First-principles data

compound & system & functional & remark & slab HOMO energy vs. vacuum after reaction (any gas-phase product removed) [eV] & E$_{LUMO}$ − E$_{vac}$ of the slab after reaction, with any gaseous byproduct removed [eV] & μ$_{after}$ − μ$_{before}$ for the surface in this step (per cell, outward component, without any gaseous product) [e Å] \\
\hline
amorphous InGaZnO$_4$ with a surface OH density of 6.9 nm⁻² & reaction O-H* + SnMe4 → O-SnMe3* + CH4 (first ligand exchange), lateral cell size 1.16 nm² & r²SCAN+rVV10 & one patch of a glass that a learned potential made & -5.50 & -3.64 & 0.24 \\